Computed values

non-SCC DFTB+LJ (tight binding) gives C8H10N2 (space group P21/c) (at 4 GPa) a directional harmonic mean hole mass ⟨1/mh*⟩⁻¹ of 3.037 m0. DFT-LDA gives hexagonal NpAlGa (space group P6/mmm, No. 191) (P6/mmm-type order, 40% pairs of dissimilar atoms) a D(E) averaged from about 0.4 eV below to about 0.4 eV above EF of 1.699 states/eV per atom, a spin polarisation of the electronic states near the Fermi level of 25.01 %, a maximum spin magnetic moment on a single atom of 2.734 Bohr magnetons and an energy relative to the P6/mmm ordering with 20% unlike pairs of 25.59 meV atom⁻¹. PET-OMat-S+D3(BJ) (machine-learned potential) gives rhombohedral AsSbSeTe₂ (space group R3m, No. 160) a V/N of 28 A^3/atom. DFT (r2SCAN) gives tetragonal Cu₅Zn₄In (space group P4/mmm, No. 123) (uniaxially strained by -0.8% along [110]) a mean transverse normal strain of 0.238 %. DFT (r2SCAN) gives monoclinic Ba₂ZrPbO₆ (space group C2/m, No. 12) a median ħω of optical transitions of 7.959 eV. DFT (PBEsol) predicts that monoclinic Cs₂Ba₂STe₂ (space group C2/m, No. 12) has a V/N of 43 A^3/atom. DFT (r2SCAN) gives tetragonal Au₂Sn₃Pb (space group P4̄m2, No. 115) (remark: doubtful: the k-mesh, or the interpolation on it, may be too coarse) a D(E) averaged from about 0.4 eV below to about 0.4 eV above EF of 0.540 states/eV per atom. PET-OMAD-S (machine-learned potential) predicts that tetragonal HfAu₄ (space group I4/m, No. 87) has an incompressibility of 161 GPa.